Calculated properties

Li₂EuYbH₆ [P4/mmm] / r²SCAN / magnetization M: 0.70 μB per atom
alpha-PbF₂ / r2SCANh / calculated energy band gap: 5.52 eV; vs measured: PbF2 (cubic, Fm-3m): band gap = 5.0 eV